Simulation summary

We ran DFT-PBEsol on Ga$_2$Ge$_2$O$_7$ in P2$_1$/c and found that its V/N is 12.0 Å³/atom.

We ran hybrid DFT (HSE06) on stannite CdCu$_2$S$_4$Sn and found that its computed ε(lowest unoccupied) − ε(highest occupied) is 1.104 eV.

When the HfNi$_2$Te$_3$(001) surface in C2/m (d$_{slab}$ = 7.1 Å) is calculated with DFT (r2SCAN), the electronic density of states near the Fermi level (within about 0.2 eV) is 0.794 states/eV per atom.

When the neutral N interstitial in CaCu$_4$In in F-43m (24 atoms/cell) is calculated with HSE12s, the electronic density of states near the Fermi level (within about 0.4 eV) is 0.300 states/eV per atom.

When a Br-on-S substitution (site 3 of 3) in ordered W$_{0.5}$Mo$_{0.5}$S$_{1.5}$Se$_{0.5}$ in Pmc2$_1$ (substitution level 1/12) is calculated with r2SCAN+D3(BJ), the energy of substitution is 1.67 eV.

We ran DFT-PBEsol on the Au$_2$MgSc(110) surface in Fm-3m (d$_{slab}$ = 14.0 Å) and found that its surface energy per unit area is 1.20 J/m².

When Al$_6$AsB$_2$N$_2$P$_5$ in P1 is calculated with PET-OMat-S (machine-learned potential), the E$_f$ is -0.42 eV per atom.

When Co$_2$FeNi$_4$ in R3m is calculated with DFT (r2SCAN), the E$_f$ is 0.00 eV per atom.

We ran r2SCAN+SOC on a Se-on-N substitution (site 1 of 3) in Hf$_5$N$_5$Sc in P-1 (substitution level 1/15) and found that its electronic density of states near the Fermi level (within about 0.4 eV) is 0.320 states/eV per atom.

We ran DFT (r2SCAN) on a neutral Te vacancy (site 1 of 6) in CdHg5Te6 in P1 (24-atom cell) and found that its computed max. energy gap near E$_F$ is 0.310 eV and its computed ε(lowest unoccupied) − ε(highest occupied) is 0.310 eV.

When B$_2$Mn$_2$Y in I4/mmm is calculated with hybrid DFT (HSE06) (remark: doubtful: it includes the strain energy of another functional's geometry), the E$_f$ is 0.07 eV per atom.

When a two-dimensional crystal of HfNb$_2$Se$_6$ in C2/m (2-layer) is calculated with r2SCAN+SOC, the electronic density of states near the Fermi level (within about 0.2 eV) is 0.558 states/eV per atom.